Calculated properties

underdense amorphous InGaZnO4 of density 4.75 g/cm³, In atom (with a share of the trapped electrons; neighbours O at 2.01, 2.18 and 2.21 Å; nearest metal In at 2.77 Å; 2.19 Å from the defect) at an O vacancy (charge 0; the missing O was bonded to 2 In and 1 Zn; nearest metals In at 2.1 Å, In at 2.2 Å, Zn at 2.5 Å, Zn at 2.8 Å and Zn at 3.6 Å) | LAK ΔSCF on r2SCAN geometries (remark: not checked against measurements; a learned potential made the glass) | ΔBE(In 3d) relative to the In mean in the defect-free film: 0.07 eV